Task: estimate the rVV10 result for rhombohedral CaAgSeCl (R-3m) (remark: without LO-TO splitting).
Answer: highest Γ-point phonon frequency 243 cm-1

Q: What does HISS+SOC give for monoclinic GaAlIn2Sb4 (Cm)?
A: The calculated min. direct gap is 0.821 eV and the hole effective mass mh* harmonically averaged over directions is 0.107 m_0.

Task: estimate the LDA result for hexagonal Sc3NiAl5 (P-62m).
Answer: E_form -0.6 eV/atom

Task: estimate the r2SCAN result for monoclinic AgInZrSe3 (P21/m) (remark: doubtful).
Answer: average electron effective mass 1.13 m_0